Simulation summary

Calculations on Cu3SbSe4 (space group I-42m) with r2SCAN+rVV10 yield a modulus of rigidity of 23 GPa and a tensile modulus of 63 GPa. In experiments on it, the shear modulus is 19 GPa (298 K) and the Young's modulus is 53 GPa (298 K). Calculations on Ca3SnTe4 (space group R-3m) (temperature: 600, bands: hse06, carriers: holes, doping: 19) with r2SCAN's bands fitted to HSE06's (with spin-orbit coupling) yield a HSE06+SOC band gap of the bands used of 1.70 eV. Calculations on B1 AsSc (start: PBEsol) with G0W0 from PBEsol yield an electron lifetime at 2 eV (G0W0 on PBEsol) of 17.2 fs, an electron inelastic mean free path at 2 eV (G0W0 on top of PBEsol) of 8.3 nm, an inelastic lifetime τ of 2 eV holes from PBEsol-based G0W0 of 13.2 fs, a PBEsol+G₀W₀ inelastic mean free path (IMFP) of 2 eV holes of 5.5 nm and an electron inelastic mean free path at 5 eV (G0W0 on top of PBEsol) of 1.6 nm. Calculations on AgGaTe2 (space group I-42d) with perturbation theory (r2SCAN) yield an electronic relative permittivity ε_el provided to AMSET of 10.0. Calculations on the (111) C5Ca4CoNi2 surface (space group C2/m) with r2SCAN+rVV10 yield a specific surface energy of 1.2 J m⁻². With r2SCAN, we obtain for A15 IrTi3 (space group Pm-3n) a heat of formation of -0.6 eV atom⁻¹. With HSE06, we obtain for Al4GeO8 (space group C2/m) (temperature: 300) a HSE06 lattice thermal conductivity along the most conductive direction at room temperature of 40.71 W m-1 K-1, an average isotopically pure lattice thermal conductivity at room temperature (BTE, HSE06) of 26.86 W m-1 K-1, a fraction of the scattering of heat-carrying phonons arising from four-phonon (4ph) processes in an HSE06 Boltzmann transport calculation at room temperature of 2.7 %, a Λ_50 at room temperature (phonon BTE, HSE06) of 50.3 nm, an a-axis lattice thermal conductivity at room temperature (BTE, HSE06) of 16.07 W m-1 K-1 and a κ_lat along the b axis at room temperature from the phonon Boltzmann equation in HSE06 of 40.71 W m-1 K-1. Calculations on Os3Ta2Y (space group P4/mmm) with r2SCAN yield a theoretical band gap of 0.0 eV. With HSE06, we obtain for CuHg2AlS4 (space group I-42m) a volume of 22 Å3/atom. Calculations on Pm2Se5 (space group Cmcm) with r2SCAN+rVV10 (remark: 4f moments left out) yield a magnetization M of 0.0 μ_B/atom. Calculations on Hf2MgN3 (space group Pnma) with r2SCAN yield a B_0 of 243 GPa. With r2SCAN, we obtain for the (121) GeNaO4Y surface (space group Pnma) a specific surface energy of 1.1 J m⁻².